Simulation summary

DFT-LDA gives orthorhombic PtNiBa2Ge6 (space group No. 38) (remark: doubtful: it includes the strain energy of another functional's geometry) an energy of mixing from BaNiGe3 and BaPtGe3 in the I4mm structure of -1.260 meV/atom.